Calculated properties

1. amorphous As2Se3, reaction As-As + HCl → As-Cl + H-As of one molecule with one As-As bond, at one 2.48 Å bond picked as typical, with the attacked As bonded to 2 Se and 1 As, and the leaving As to 2 Se and 1 As at angles of 97° and 102° to the bond, in the product: r2SCAN+rVV10 (remark: a learned potential made the glass; the attacked bond doesn't fully break) d(As_attacked–As_leaving) 2.52 Å, distance between the attacked As and the Cl of the molecule 2.38 Å, r(Cl_mol···H_transferred) 4.24 Å, separation between the departing arsenic and the hydrogen being transferred 1.52 Å